Computed values

We ran rev-vdW-DF2 on the band of the antisymmetric deformation of CH3 bonded to Si (mixed with the antisymmetric deformation of CH3 bonded to Ru and Si; 2 modes per cell) at the reacting site after the step SiHMe3 → SiMe3* + H* on adsorbate-free Ru(0001) (slab model with a cell area of 1.0 nm²) (remark: such values missed their lab check in r2SCAN+rVV10; the product may have lower forms) and found that its intensity-weighted centroid of the harmonic frequencies is 1400 cm^-1.
When K migration by the vacancy mechanism in NbN in P-6m2 (on Nb's site, paired with a vacancy of Nb) is calculated with PBEsol on r2SCAN geometries (remark: not checked against measurements; a structure wasn't relaxed in its final electronic state), the vacancy–solute binding energy, positive for attraction is 0.75 eV.
When the band of the Si-O stretch of OH bonded to Si (mixed with the motion of the slab's own bonds; 3 modes per cell) at the reacting site after the step O-H* + HfBr4 → O-HfBr3* + HBr on α-cristobalite SiO2(101) surface with 4.9 single silanol groups per nm² (slab model with a cell area of 1.6 nm²) is calculated with PBEsol (remark: not checked against measurements; the product may have lower forms; rough, from few k-points), the total in-plane IR intensity per cell (both components added) is 220 km/mol.
When gaseous Hf(NMe2)3(SMe) (name: tris(dimethylamido)(methanethiolato)hafnium) is calculated with ωB97M-V without VV10//ωB97X-D3(BJ), the dipole moment is 2.33 D.
When TiO2 in P42/mnm (rutile-type structure, in shear on (110) along [001], other stresses relaxed) is calculated with r²SCAN (remark: this method missed its lab check; in r2SCAN an instability sets in before the peak), the ideal shear strength (ISS) taken as the first peak in true stress is 23.2 GPa and the τ_ideal/G is 0.181.
When a Zn atom (bonded to 4 O at 1.94 to 2.13 Å) (the lower in coupling of 2 such) in amorphous Ga-Zn oxide (Ga:Zn = 1:5) (defect-free, quenched sample 3) is calculated with r2SCAN with semicore states (remark: such values missed their lab check; a learned potential made the glass), the ⁶⁷Zn C_Q is 28.5 MHz.
When a C atom (bonded to 3 H and C; one of 2 alike) of intact adsorbed iPrOH on hydroxylated (0001) surface of wurtzite ZnO with 5.6 bridging OH groups per nm² (surface concentration Γ = 0.92 nm⁻²) is calculated with r2SCAN ΔSCF on r2SCAN+rVV10 geometries (remark: the slab has an unscreened polarization field; the slab's own field lowers the top's lines by roughly 0.2 eV against the substrate's; at best metastable, as a reacted form is lower; a bond of the surface opens), the binding energy E_b of the carbon 1s level with respect to the vacuum level of the surface without adsorbates (calibrated to one measured line) is 288.82 eV.
We ran ωB97M-V/C-PCM//B3LYP-D4 on the OH⁻/N(CH3)4⁺-driven aqueous cleavage of the Si-N bond in the SiO_xN_y model cluster Si(OSiH3)(NH2)2-NHSiH3 (with 3 extra water molecules treated explicitly, 1 mol L⁻¹ preassembled etchant, via an associative pathway) (remark: this method missed its lab check) and found that its Gibbs free energy of the product complex relative to the separated reactants at 25 °C is -21.4 kJ mol⁻¹.
We ran HSE06 on magnesium substituting for aluminum complexed with zinc substituting for aluminum in w-aluminum nitride (charge -1, spin 1/2, about Cs symmetry, nucleus: N with 3 Al at 1.85 to 1.86 Å and 1 Mg at 2.07 Å, 3.15 Å from the atom with the most spin) and found that its nitrogen-14 hyperfine interaction tensor eigenvalue closest to zero is 0.66 MHz, its nitrogen-14 hyperfine interaction tensor eigenvalue with the middle absolute value is 0.68 MHz, its largest-magnitude principal value of the ¹⁴N hyperfine tensor is 9.89 MHz and its core contribution to A_iso(¹⁴N) is -2.97 MHz.
When the removal of one surface atom as NH3(g) on reconstructed clean β-Si3N4(0001) surface after adsorption of 12.0 H/nm² (in-plane supercell area: 1.50 nm2) is calculated with r2SCAN+rVV10 (remark: not checked against measurements; a rebuilt layer, which a real surface needn't reach; an upper bound), the lowest removal energy found among the sites, with any ligands supplied by the surface is 5.37 eV.
When H2 adsorbed on Si-terminated CoSi2(111) precovered with 10.8 H per nm² (periodic surface cell of 1.12 square nanometres) is calculated with RPBE//rev-vdW-DF2 (remark: the same calculation in rev-vdW-DF2 missed its lab check on clean surfaces), the adsorption energy (negative values indicate binding) is 0.02 eV and the change in E_ads with respect to the pristine surface (positive = less strongly bound) is 0.00 eV.
When an In atom (neighbours O at 2.11, 2.14, 2.23, 2.24, 2.28 and 2.35 Å; nearest metal Ga at 3.03 Å; 5.74 Å from the defect) at an O vacancy with one H 2.5 Å away (charge 0; as H on metal; the missing O was bonded to 2 In and 2 Zn; the metals nearest to the vacant site are In at 2.3 Å, Zn at 2.4 Å, Zn at 2.4 Å, In at 2.8 Å and Zn at 2.9 Å) in InGaZnO4 in the amorphous phase is calculated with HSE06 on r2SCAN geometries (remark: not checked against measurements; a learned potential made the glass; it may ionize in a larger cell; this method's Ga and In couplings were 30 to 70% too small in two measured radicals; the isotropic part lacks core polarization; this form is never the stable one in HSE06), the isotropic hyperfine interaction with the indium-115 nucleus is 237 MHz, the ¹¹⁵In hyperfine coupling tensor principal component (smallest in magnitude) is 232 MHz, the principal hyperfine parameter A_ii of ¹¹⁵In (second largest in magnitude) is 232 MHz and the A_max(¹¹⁵In) (hyperfine principal value of largest magnitude) is 247 MHz.
We ran DD-r2SCAN on lithium substituting for gallium complexed with oxygen substituting for nitrogen in wurtzite gallium(III) nitride (spin state with total moment 1 μB for defect charge 0 and 0 μB for defect charge -1) and found that its E(0/-) - E_VBM is 1.01 eV and its E_CBM - E(0/-) is 2.68 eV.
We ran PBEsol on a single Na adatom on bare InAs(110) (remark: the same calculation in r2SCAN+rVV10 missed its lab check on barriers) and found that its activation energy for adatom hopping along the easiest direction is 0.150 eV and its adatom migration barrier for hopping in the second most favourable direction is 0.584 eV.
We ran rev-vdW-DF2 on an ordered monolayer of the amine C18H39N (R-NH2 → RNH2*, R = octadecyl) on bare Cu(110) substrate (packing density 3.72 molecules/nm², 1 per supercell) (remark: not checked against measurements) and found that its work function Φ of the uncoated substrate is 4.73 eV.
When Ti on In's site with added H (charge +2; 1.9 Å into the amorphous In3GaZn2O8 from the interface; nearest its centre are O at 1.9 Å, H at 2.0 Å and Ti at 2.0 Å) in a stack of a-Al2O3 on a-In3GaZn2O8 is calculated with PBEsol on HSE06 geometries (remark: atoms' shifts narrowly missed their lab check; one small model of the interface), the defect-induced O 1s core-level binding-energy shift without final-state effects, for an individual atom 3.0 Å from the defect centre is 0.65 eV, the defect-induced O 1s core-level binding-energy shift without final-state effects, for an individual atom 3.1 Å from the defect centre is 0.37 eV, the defect-induced O 1s core-level binding-energy shift without final-state effects, for an individual atom 3.2 Å from the defect centre is 0.40 eV, the defect-induced Al 2p core-level binding-energy shift without final-state effects, for an individual atom 3.5 Å from the defect centre is 0.49 eV, the defect-induced O 1s core-level binding-energy shift without final-state effects, for an individual atom 3.9 Å from the defect centre is 0.76 eV and the defect-induced Zn 2p core-level binding-energy shift without final-state effects, for an individual atom 4.4 Å from the defect centre is 0.30 eV.
When gaseous Mn(OH)(hfac)⁻ (quintet, anion of: (hexafluoroacetylacetonato)(hydroxo)manganese) is calculated with B2GP-PLYP-D3(BJ)//ωB97X-D3(BJ), the spin-state electronic energy gap (septet minus quintet) is 0.15 eV.
We ran HSE06+D3(BJ)//r2SCAN+rVV10 on a single Ga atom adsorbed on monolayer 1T-ZrS2 (remark: the same calculation in r2SCAN+rVV10 missed its lab check on metal adatoms; D3's coefficients switch near this geometry; the program warned about an electronic state; may depend on the cell and k-mesh) and found that its adatom adsorption energy E_ads (gas-phase atom as zero, negative if bound) is -2.466 eV.
We ran r²SCAN on carbon substituting for oxygen complexed with gallium substituting for hafnium in ordered Hf0.5Zr0.5O2 in Pc (alloy with ordered site occupancies, energetically preferred defect structure taken separately for each charge) (remark: not checked against measurements) and found that its relaxation volume in charge state -3 with the Fermi level at the valence band maximum is 10.1 Å³, its charge-state -3 relaxation volume, Fermi level pinned to the conduction band edge is 3.8 Å³, its change in formation energy per unit tensile biaxial strain in the (001) plane for charge state -3 with the Fermi level at the valence band maximum is -128 meV/% and its dE^f/dε under [100] uniaxial tension, charge state -3, E_F = E_V is 34 meV/%.
When an O atom (bonded to 2 Ga and 1 Zn; 2.72 Å from the defect) at an O vacancy holding one H (charge +1; as H on metal; the missing O was bonded to 2 Ga and 1 Zn; nearest metals Ga at 1.7 Å, Zn at 3.0 Å, Ga at 3.0 Å, Ga at 3.2 Å and Ga at 3.5 Å) in amorphous gallium zinc oxide with an atomic Ga:Zn ratio of 2:1 is calculated with HSE06 on r2SCAN geometries (remark: such values missed their lab check; a learned potential made the glass; includes a lasting rearrangement of the glass), the oxygen-17 quadrupolar coupling C_Q is 4.76 MHz.
We ran HSE06 on Mg on Al's site next to Si on Al's site in α-Al2O3 in R-3c (charge -1, spin 1/2, about C1 symmetry, nucleus: Al with 6 O at 1.83 to 2.01 Å, 3.37 Å from the atom with the most spin) (remark: this charge is never the stable one) and found that its ²⁷Al quadrupolar coupling constant is 2.49 MHz, its asymmetry parameter of the electric-field-gradient (EFG) tensor is 0.41, its spin density integrated over the atom's Voronoi cell is 0.006 electrons, its l = 0 projected spin population in the atom's PAW sphere is 0.002 electrons, its local p-channel spin population (PAW-sphere projection) is 0.002 electrons and its d-projected spin magnetization within the atom's PAW sphere is 0.001 electrons.
We ran PBEsol ΔSCF on HSE06 geometries on a Si atom (bonded to 3 Si at 2.35 to 2.42 Å; 3.5 Å from the defect's centre; 6.8 Å into the Si from the other interface) at a Si vacancy (charge -2; 8.6 Å into the Si from the interface) in a stack of Si(110) with an overlayer of SiO2 (remark: atoms' shifts narrowly missed their lab check; one small model of the interface; the frozen core made Si's shifts 12% too large in test molecules) and found that its Si 2p core-level shift relative to the same atom in the defect-free structure is -0.92 eV, its initial-state part of the defect-induced Si 2p BE shift (same atom, with vs. without the defect) is -0.76 eV and its final-state relaxation contribution to the Si 2p BE shift vs. the same atom with no defect is -0.16 eV.
When the reaction AlH3(N(CH3)3)* → AlH3* + N(CH3)3* on Al/Rh-terminated RhAl(110) precovered with 15.8 Rh per nm² (periodic surface cell of 1.01 square nanometres) is calculated with harmonic transition-state theory on optB88-vdW//rev-vdW-DF2 (remark: the same calculation in rev-vdW-DF2 missed its lab check on clean surfaces' barriers; only an estimate, as no saddle converged; may be too fast, as any rise to the separated fragments isn't counted), the log10 of the reactive sticking coefficient at 300 °C is 0.0.
We ran optB88-vdW on rev-vdW-DF2 geometries on an ordered monolayer of the carboxylic acid C8H8O2 (R-COOH → RCOO* + ½ H2, R = benzyl) on bare Pt(111) (3.75 molecules per nm², 1 per cell) (remark: not checked against measurements; noisy by about 0.05 eV) and found that its work function Φ of the uncoated substrate is 6.00 eV.